Calculated properties

## amorphous In-Ga-Zn-O (In:Ga:Zn = 1:1:4), O atom (bonded to 4 Zn; 2.80 Å from the defect) at an O vacancy holding one H (charge -1; as H on metal; the missing O was bonded to 1 In and 2 Zn; nearest metals Zn at 1.6 Å, Zn at 1.8 Å, In at 1.8 Å, In at 2.8 Å and Zn at 2.8 Å)
HSE06 on r²SCAN geometries results
remark: such values missed their lab check; a learned potential made the glass; metals trap two of the electrons, and in HSE06 such forms are almost never as stable as charge +1
nuclear quadrupole coupling constant C_Q of ¹⁷O: -3.28 MHz

## alpha-alumina (space group R-3c), Ge_Al–Si_Al complex, charge -1, spin 1/2, about C3 symmetry, nucleus: O with 1 Si at 1.77 Å and 2 Al at 1.81 to 1.84 Å, 2.77 Å from the atom with the most spin, mean of 3 alike
HSE06 results
remark: this charge is never the stable one
isotropic part of the ¹⁷O hyperfine tensor: -27.9 MHz
anisotropic ¹⁷O hyperfine coupling constant b (A∥ = a + 2b): -4.04 MHz
¹⁷O CQ: 4.77 MHz
EFG asymmetry parameter η: 0.68
spin-up minus spin-down electron count in the atom's Voronoi cell: 0.040 electrons
l = 0 projected spin population in the atom's PAW sphere: 0.003 electrons

## the reaction Ir(EtCp)(CO)2* → Ir(cyclo[C(CHCH3)CHCHCHCH])(CO)2* + H* on Ir(111) precovered with 1.9 (EtCp) per nm², 1.61 nm² cell
harmonic transition-state theory on optB88-vdW//rev-vdW-DF2 results
remark: the same calculation in rev-vdW-DF2 missed its lab check on clean surfaces' barriers; may be too fast, as any rise to the separated fragments isn't counted
base-10 logarithm of the reaction probability per incident gas molecule at 300 °C, if not blocked by the layer: 0.0

## short-circuited W(110)/Hf0.5Zr0.5O2(001)/W(110) capacitor with a polar Pca2_1 film, 8 cation planes thick, ordered alloy, bcc W strained to fit the film, abrupt single-domain model, polarization counted from cubic fluorite, with Ti in place of the metal of the electrode's first plane at its top interface
LDA on r²SCAN+rVV10 geometries results
remark: not checked against measurements
up-polarity energy with respect to down polarity: 0.67 J/m^2

## Ge(100)(2×1) with two F atoms per dimer (one on each Ge), etch step F2(g) → F (on a further Ge and a further Ge) + F (on the site's own Ge), with the surface's Ge-Ge parted (the first reaction of F2 near the Ge-Ge back bond of (*Ge)GeF3; once the site has reacted with 2 F2), 1.28 nm² cell
rev-vdW-DF2//r²SCAN+rVV10 results
remark: not checked against measurements
energy change on adsorption of the intact reactant (negative if bound): -0.17 eV
reaction energy from separated reactants to product: -4.78 eV

## wurtzite GaN alloyed with Li and P at 4.17% and 4.17% of the cation sites, respectively, stress-free, one quasi-random Ga44Li2P2N48 cell, uniform polarization reversal through the layered hexagonal structure
r2SCAN results
remark: the same calculation in r2SCAN+rVV10 missed its lab check; real films switch at far lower fields
homogeneous-switching coercive field from the path's steepest slope, forward: 36.8 MV/cm
intrinsic Ec from the steepest slope of the path (backward): 37.8 MV/cm

## wurtzite zinc oxide, point defect Se_O, net spin 1 μB at charge +1 and 0 μB at charge 0
HSE06 results
remark: such energies were too low in their lab check
vertical emission energy for radiative capture of an electron by the defect in charge state +1: 1.62 eV
vertical photoionization energy for hole emission from charge state +1: 0.92 eV

## argutite (germanium dioxide), Si_Ge–V_O complex, charge +2, C2v symmetry, local vibrational mode: the only one, mainly a stretch of O-Si
r2SCAN results
remark: its lab check passed, but had no case like this
²⁸Si→³⁰Si isotope shift of the harmonic frequency for the defect's Si atom: -4.4 cm-1
¹⁶O → ¹⁸O isotope shift of the harmonic frequency for an O atom 1.66 Å from the defect Si atom: -35.3 cm-1

## TiC (space group Fm-3m), Bi on C's site
optB86b-vdW on r²SCAN geometries results
remark: not checked against measurements
solution energy of Bi relative to bulk Bi and diamond: 8.01 eV

## gas-phase dissociative ionization InCl2(hfac) + e⁻ → InCl2 + hfac⁺ (rearranged) + 2 e⁻, hfac: hexafluoroacetylacetonato
B2GP-PLYP-D3(BJ)//ωB97X-D3(BJ) results
remark: not checked against measurements
thermochemical threshold at 0 K: 13.92 eV

## CH2CCHC* → CHCCHC* + H* on Si-terminated HfSi(210) (b < c < a)
optB88-vdW//rev-vdW-DF2 results
remark: the same calculation in rev-vdW-DF2 missed its lab check
energy barrier for the surface reaction from the adsorbed initial state: 1.42 eV

## amorphous silicon oxycarbide with 9% C and no H (modelled as Si42C10O64), reaction Si-C + CH3OH → Si-OCH3 + H-C of one molecule with one Si-C bond, at one 1.95 Å bond picked as typical, with the attacked Si bonded to 2 O and 2 C, and the leaving C to 4 Si at angles of 96°, 103° and 127° to the bond
r²SCAN+rVV10 results
remark: this method missed its lab check on reaction energies; the glass is a bond-switching model
ΔG of reaction at 25 °C, 1 bar per gas: 1.45 eV
ΔG of reaction at 400 °C, 1 bar per gas: 2.24 eV
ΔG of reaction at 900 °C, 1 bar per gas: 3.25 eV

## rutile tin dioxide, point defect Co_Sn, charge -1, spin 2, about D2h symmetry
PBEsol on HSE06 geometries results
summed spin population Σρ(Co): 2.95 electrons
summed spin population Σρ(O): 1.01 electrons
summed spin population Σρ(Sn): 0.03 electrons

## Gd/F co-substituted polar orthorhombic ZrO2, Gd at 12.5% of the cation sublattice and F at 6.25% of the anion sublattice, stress-free, one quasi-random Zr28Gd4O60F4 cell
HSE06 on r²SCAN+rVV10 geometries results
remark: not checked against measurements; 4f levels left out
calculated electronic band gap (counting any defect levels): 5.5 eV

## distorted, bare (100) slab of cubic TaN, N atom (bonded to 2 C and Zr, and to Ta of the surface; N-C 1.47 Å, N-Zr 2.40 Å, N-surface Ta 2.31 Å; one of 2 alike) of intact adsorbed ZrCp(NMe2)3, coverage 0.65 per nm²
PBEsol ΔSCF on r²SCAN+rVV10 geometries results
remark: not checked against measurements; the thin slab distorts; the surface is metastable, as it has a lower form; the slab is probably too thin, so it may be 0.4 eV off
core-level N 1s binding-energy shift (relative to N bonded to 2 C and Zr in gaseous ZrCp(NMe2)3, a mean over 3 such atoms, after adding the adsorbate-free surface's work function): -0.35 eV

## amorphous InGaZnO4 of low density (4.75 g/cm³), O atom (bonded to 1 In, 1 Ga and 1 Zn; 3.79 Å from the defect) at an O vacancy with one H 4.1 Å away (charge +1; as H on metal; the missing O was bonded to 2 Ga and 1 Zn; the metals nearest to the vacant site are Zn at 2.0 Å, Ga at 2.5 Å, Ga at 3.3 Å, In at 3.6 Å and In at 3.7 Å)
r2SCAN results
remark: not checked against measurements; a learned potential made the glass; includes a lasting rearrangement of the glass; without the cell's charged background, about 0.2 eV higher per unit of positive charge; with the core hole its sign may differ
initial-state O 1s core-level shift (CLS) from the mean O binding energy in the defect-free film: -0.40 eV
initial-state O 1s core-level shift (CLS) from the same atom's binding energy in the pristine structure: -0.31 eV

## wurtzite AlN with Fe on 25% of the cation sites, stress-free, one quasi-random Al36Fe12N48 cell
r²SCAN+rVV10 results
remark: the gap is narrow, which makes responses unsure; an electronic state is unsure
static dielectric tensor component ε11 = ε22 at constant strain (3 ∥ c): 9.32
εzz (static, z ∥ c) at constant strain: 11.13

## GeO2/Ge(001) system with nitrogen incorporation, O atom (bonded to 1 P at 1.60 Å and 1 Ge at 1.75 Å with an angle of 141°; bonded to the added P; 3.5 Å into the amorphous GeO2 from the interface) at a Ge dangling bond (backed by three O) with P in place of the Ge (charge 0; 5.1 Å into the amorphous GeO2 from the interface) in a stack
HSE06 ΔSCF results
remark: atoms' shifts narrowly missed their lab check; one small model of the interface
O 1s core-level shift relative to the same atom in the defect-free structure: 0.40 eV

## amorphous In-Ga-Zn-O (In:Ga:Zn = 2:1:3), Zn atom (bonded to 4 O; 3.37 Å from the defect) at interstitial H (charge -1; as a hydroxyl; nearest metals Zn at 2.5 Å, Zn at 2.6 Å, In at 2.8 Å, Ga at 3.0 Å and In at 3.2 Å)
LAK on r²SCAN geometries results
remark: such values missed their lab check; a learned potential made the glass; it may ionize in a larger cell; metals trap two of the electrons, and in HSE06 such forms are almost never as stable as charge +1; includes a lasting rearrangement of the glass
zinc-67 quadrupolar coupling C_Q: -23.6 MHz

## orthorhombic nickel monosilicide (space group Pnma), freestanding 1.28 nm (100) film, 20 atomic layers, both faces Si-terminated and cut 0.87 Å above the next Ni layer, with 5.4 H atoms/nm² adsorbed in an ordered layer on the top face, 300 K, current along [010], by projection on atomic spheres
r2SCAN results
fraction of the ballistic conductance carried by layer 18 from the top (Ni): 9.7 %
fraction of the ballistic conductance carried by layer 19 from the top (Ni): 11.6 %
fraction of the ballistic conductance carried by layer 20 from the top (Si): 2.9 %

## antipolar Pbca phase of Hf0.5Zr0.5O2 with Sr substituted on 6.25% of the cation sites and 3.12% of the O sites vacant for charge compensation, clamped to the polar phase's (001) plane at 0% biaxial strain, in its own lowest orientation, one quasi-random Hf15Zr15Sr2O62 cell
r²SCAN+rVV10 results
mean qB(Sr): 1.60 e
mean qB(Hf): 2.72 e
mean qB(Zr): 2.68 e
mean qB(O): -1.36 e

## amorphous In-Ga-O with In:Ga = 3:1, O atom (bonded to 3 In; 3.90 Å from the defect) at interstitial H (charge -1; as a hydroxyl; nearest metals Ga at 2.3 Å, In at 2.7 Å, In at 2.8 Å, In at 2.9 Å and In at 3.1 Å)
r2SCAN results
remark: not checked against measurements; a learned potential made the glass; metals trap two of the electrons, and in HSE06 such forms are almost never as stable as charge +1; includes a lasting rearrangement of the glass; without the cell's charged background, about 0.2 eV higher per unit of positive charge; with the core hole its sign may differ
initial-state O 1s core-level shift (CLS) from the mean O binding energy in the defect-free film: -0.72 eV
initial-state O 1s core-level shift (CLS) from the same atom's binding energy in the pristine structure: -0.18 eV

## α-cristobalite SiO2(101) surface with 4.9 single silanol groups/nm², reaction Mg-O-H* + Ti(OMe)4 → Mg-O-Ti(OMe)3* + MeOH (next cycle's ligand exchange; following O-H* + MgCp2 → O-Mg(C5H5)* + CpH and then O-Mg(C5H5)* + H2O → O-Mg(OH)* + CpH; the grafted Mg is bonded to two O and one OH of the surface), 1.63 nm² cell
rev-vdW-DF2//r²SCAN+rVV10 results
remark: r2SCAN+rVV10 missed its lab check on barriers; the starting surface has a lower form
Ea (from the adsorbed state): 0.75 eV
ΔETS (vs. separated reactants): -1.12 eV
reverse barrier from the adsorbed products: 0.42 eV
effective barrier with desorption included (largest climb from any state to a later one along the reaction path): 1.13 eV

## the gas-phase dissociative electron attachment e⁻ + AlMe2(NC4H8) → AlMe2⁻ + NC4H8, ligand: pyrrolidino
B2GP-PLYP-D3(BJ)//ωB97X-D3(BJ) results
remark: not checked against measurements
thermochemical threshold at 0 K: 3.25 eV

## amorphous In-Zn-O with In:Zn = 1:1, O atom (bonded to 2 In and 2 Zn; to 2 In and 3 Zn without the defect; 3.85 Å from the defect) at interstitial H (charge -1; as H on metal; nearest metals In at 1.8 Å, Zn at 2.6 Å, In at 3.1 Å, Zn at 3.1 Å and Zn at 3.1 Å)
r2SCAN results
remark: such values missed their lab check; a learned potential made the glass; usually not the lowest form at this charge
nuclear quadrupole coupling constant C_Q of ¹⁷O: 1.66 MHz
EFG asymmetry parameter η: 0.86

## rock-salt magnesium oxide, Ga_Mg–Na_Mg complex, charge -1, spin 1/2, about C2v symmetry, nucleus: Mg with 6 O at 2.05 to 2.11 Å, 4.24 Å from the atom with the most spin, mean of 2 alike
PBEsol on HSE06 geometries results
remark: this charge is never the stable one; the isotropic part lacks core polarization
A_iso(²⁵Mg): -8.87 MHz
b(²⁵Mg) = (A∥ − a)/2: -0.27 MHz

## Si2Cl6 adsorbed on fluorinated bixbyite Y2O3(111), with 3.1 bridging F per nm², coverage 0.52 per nm², intact
r²SCAN+rVV10 results
remark: at best metastable, as a reacted form is lower in r2SCAN+rVV10
d_min(Cl_ads-Y_surf): 2.79 Å
d_min(Si_ads-O_surf): 1.64 Å
largest change in Si–Cl bond distance upon adsorption: 0.277 Å
largest change in Si–Si bond distance upon adsorption: 0.092 Å

## cubic nickel monoaluminide (space group Pm-3m), random substitution of aluminum by vanadium, 11.8 per 100 lattice sites, or 24% of the Al sites, begun with parallel moments
LDA on PBEsol geometries results
average magnitude of the atomic magnetic moments: 0.04 Bohr magnetons
maximum absolute atomic magnetic moment: 0.96 Bohr magnetons

## gaseous InCl2(NH3), name: amminedichloroindium
G0W0@ωB97X-D3(BJ)//ωB97X-D3(BJ) results
remark: not checked against measurements
binding energy of occupied level 7, counted from the highest, with levels of like energy grouped: 12.3 eV
binding energy of occupied level 8, counted from the highest, with levels of like energy grouped: 12.7 eV
binding energy of occupied level 9, counted from the highest, with levels of like energy grouped: 14.7 eV
binding energy of occupied level 10, counted from the highest, with levels of like energy grouped: 15.0 eV
binding energy of occupied level 11, counted from the highest, with levels of like energy grouped: 18.6 eV
binding energy of occupied level 12, counted from the highest, with levels of like energy grouped: 23.4 eV

## wurtzite-type Al0.67Sc0.33N(0001) capacitor with Ti-terminated TiN(111) electrodes at zero bias, 8 cation planes thick, ordered alloy with zigzag chains of the rarer cation, rock-salt TiN strained to fit the film, abrupt single-domain model, with Nb in place of the metal of the electrode's first plane at its top interface, at the top electrode
PBEsol on r²SCAN+rVV10 geometries results
remark: the same calculation in r2SCAN+rVV10 missed its lab check; the electrode is strained by up to 5.6%; includes any change in the interface's bonding
n-type Schottky barrier for P away from the electrode relative to P toward it: -0.85 eV

## gaseous C2F5CH2OH, name: 2,2,3,3,3-pentafluoro-1-propanol
binary-encounter-Bethe (BEB) theory on G0W0 levels//ωB97X-D3(BJ) results
remark: not checked against measurements
total ionisation cross section σ_ion for 100 eV electrons: 12.9 Å²
total ionisation cross section σ_ion for 200 eV electrons: 11.7 Å²
total ionisation cross section σ_ion for 500 eV electrons: 7.70 Å²
total ionisation cross section σ_ion for 1000 eV electrons: 4.89 Å²

## HfC (space group Fm-3m), Cl migration by the interstitial mechanism, at rest Cl takes a site of C and pushes that atom out, under 1 bar of Cl2, as if the solution stayed dilute and no compound formed
PBEsol + harmonic transition-state theory on rescaled r²SCAN geometries and vibrations results
remark: not checked against measurements; a lower path may have been missed
log10 P (permeability in atoms/m/s, T = 100 °C): -110.0
log10 P (permeability in atoms/m/s, T = 400 °C): -53.2
log10 P (permeability in atoms/m/s, T = 800 °C): -26.8